Computed values

Formula & Functional & Adsorption energy of the last O atoms added [eV] & Average oxygen chemisorption energy [eV] \\
\hline
O/Rh(111) after exposure to 10 L of O$_{2}$ at 450 K & BEEF-vdW (VASP) & -1.22 & -1.62 \\